DFT results

At the DD-RSH-CAM level, interstitial Ar in B-Nb2O5 (C2/c) shows a distance from the Ar atom to its nearest neighbour, O (charge +4) of 2.54 Å and a distance from the Ar atom to its nearest neighbour, O (charge 0) of 2.43 Å.
According to DD-RSH-CAM, Ar(i) in monoclinic tungsten(VI) oxide (P21/c, no. 14) (remark: this charge state isn't settled) has a distance from the Ar atom to its nearest neighbour, O (charge +1) of 2.46 Å, a distance from the Ar atom to its nearest neighbour, O (charge 0) of 2.60 Å and a distance from the Ar atom to its nearest neighbour, O (charge -2) of 2.62 Å.